Computed values

1. single Pd adatom on bare CoSi2(111), ending in a Si-Co-Si trilayer: r2SCAN+rVV10 nearest-neighbour distance to Si at the preferred adsorption site 2.41 Å, height above the topmost atom of the clean surface at the most stable adsorption site 0.91 Å, atoms-in-molecules (AIM) charge at the lowest-energy site -0.45 e, abs(μ_spin) on the adatom (Hirshfeld, lowest site) 0.00 μB